Calculated properties

Within r2SCAN, Y2Ir2Si (C2/c) is found to have an atomic volume of 19.7 Å³/atom.